reaction Rh(C2H4)2(acac)* → Rh(C2H4)2* + acac* on Rh(111) precovered with 11.4 Al per nm², 1.57 nm² cell, acac: acetylacetonate by harmonic transition-state theory on optB88-vdW//rev-vdW-DF2 (remark: the same calculation in rev-vdW-DF2 missed its lab check on clean surfaces' barriers; the layer has a lower arrangement that the search missed; the surface itself rearranges; the search may have missed a lower arrangement of the layer; may be too fast, as any rise to the separated fragments isn't counted) -> base-10 logarithm of the reactive sticking coefficient at 300 °C 0.0
dissociation of adsorbed HCHO into adsorbed HCO and H on O-precovered Mo(110) (10.7 O atoms per nm²), surface cell area 1.12 nm² by harmonic transition-state theory on optB88-vdW//rev-vdW-DF2 (remark: the same calculation in rev-vdW-DF2 missed its lab check on clean surfaces' barriers; the layer has a lower arrangement that the search missed; any barrier to entering the layer is left out) -> log10 of the reactive sticking coefficient at 300 °C, neglecting site blocking by the layer 0.0
the reaction CO2* → CO* + O* on Ir(211) precovered with 7.3 CO per nm², 1.09 nm² cell by harmonic transition-state theory on optB88-vdW//rev-vdW-DF2 (remark: the same calculation in rev-vdW-DF2 missed its lab check on clean surfaces' barriers; the layer has a lower arrangement that the search missed; the barrier may be too high, as the path starts above the reactants' lowest state; counts from the reactant's rearranged layer) -> log10 of the reactive sticking coefficient at 300 °C, neglecting site blocking by the layer -7.7
conversion of adsorbed CH3OH to adsorbed CH3O plus adsorbed hydrogen on Ru(10-15) covered beforehand by 1.2 DMBD per nm², 1.69 nm² cell, dmbd: 2,3-dimethylbutadiene by harmonic transition-state theory on r2SCAN+rVV10//rev-vdW-DF2 (remark: the same calculation in rev-vdW-DF2 missed its lab check on clean surfaces' barriers; any barrier to entering the layer is left out) -> log10 of the reactive sticking coefficient at 300 °C, neglecting site blocking by the layer 0.0
reaction Ni(Me-amd)2* → Ni(CH3NC(CH3)NCH2)(Me-amd)* + H* on Ni/Si-terminated NiSi(111) precovered with 3.9 I per nm², 1.54 nm² cell, Me-amd: N,N'-dimethylacetamidinate by harmonic transition-state theory on optB88-vdW//rev-vdW-DF2 (remark: the same calculation in rev-vdW-DF2 missed its lab check on clean surfaces' barriers; the barrier may be far too high, as the path may not begin at the reactant's lowest pose; the layer rearranges into a higher form than its reference, and a lower one may exist; may be too fast, as any rise to the separated fragments isn't counted) -> log10 of the reactive sticking coefficient at 300 °C, neglecting site blocking by the layer 0.0
reaction Si3H8* → SiH3SiH2* + SiH3* on Si-terminated CoSi2(111) precovered with 3.4 acac per nm², 1.49 nm² cell, acac: acetylacetonate by harmonic transition-state theory on RPBE//rev-vdW-DF2 (remark: the layer has a lower arrangement that the search missed; the barrier may be too low, as DFT didn't follow the whole path) -> log10 of the reactive sticking coefficient at 300 °C, neglecting site blocking by the layer -26.1
reaction MoH2Cp2* → MoHCp2* + H* on Si-terminated tetragonal MoSi2(112) precovered with 7.3 H per nm², surface cell area 1.65 nm² by harmonic transition-state theory on rev-vdW-DF2 (remark: this method missed its lab check on clean surfaces' barriers; the surface itself rearranges; any barrier to entering the layer is left out; may be too fast, as any rise to the separated fragments isn't counted) -> log10 of the reactive sticking coefficient at 300 °C, neglecting site blocking by the layer 0.0
the reaction Ti(N(CH3)2)3(Cp)* → Ti(N(CH3)2)3* + (Cp)* on Si-terminated C54-TiSi2(111) precovered with 8.8 Cl per nm², 1.82 nm² cell by harmonic transition-state theory on r2SCAN+rVV10//rev-vdW-DF2 (remark: the same calculation in rev-vdW-DF2 missed its lab check on clean surfaces' barriers; the surface itself rearranges; counts from the reactant's rearranged layer; may include a further rebuilding of the surface; a lower path may have been missed; may be too fast, as any rise to the separated fragments isn't counted) -> log10 of the reactive sticking coefficient at 300 °C, neglecting site blocking by the layer -13.7
elementary step MoF6* → MoF5* + F* on the Si termination of Mo3Si(110) at 5.2 nm⁻² I precoverage, surface cell area 1.35 nm² by harmonic transition-state theory on r2SCAN+rVV10//rev-vdW-DF2 (remark: the same calculation in rev-vdW-DF2 missed its lab check on clean surfaces' barriers; any barrier to entering the layer is left out; may be too fast, as any rise to the separated fragments isn't counted) -> log10 of the reactive sticking coefficient at 300 °C, neglecting site blocking by the layer 0.0
elementary step Al(CH3)2Cl* → Al(CH3)2* + Cl* on the Al termination of RuAl(100) at 13.0 nm⁻² F precoverage, surface cell area 1.07 nm² by harmonic transition-state theory on r2SCAN+rVV10//rev-vdW-DF2 (remark: the same calculation in rev-vdW-DF2 missed its lab check on clean surfaces' barriers; the layer rearranges into a higher form than its reference, and a lower one may exist; any barrier to entering the layer is left out; may be too fast, as any rise to the separated fragments isn't counted) -> log10 of the reactive sticking coefficient at 300 °C, neglecting site blocking by the layer 0.0